Simulation summary

At the DFT (r2SCAN) level, NbAl$_3$ intermetallic (I4/mmm, No. 139) (D0₂₂ structure, equibiaxial tensile loading of the (110) plane, plane normal stress-free) (remark: past the first instability in r2SCAN) shows a volumetric strain under a biaxial strain of 14% of 26.8 %, a volumetric strain under a biaxial strain of 16% of 30.9 %, a volumetric strain under a biaxial strain of 18% of 35.2 %, a volumetric strain under a biaxial strain of 20% of 39.4 %, a volumetric strain under a biaxial strain of 22% of 43.8 % and a volumetric strain under a biaxial strain of 24% of 48.2 %.